First-principles data

1. zinc oxide ZnO, S_O–N_O, charge -1, C1 symmetry: HSE06 at r2SCAN's lattice ⟨d(N–Zn)⟩ over 4 Zn neighbors of the defect N 1.903 Å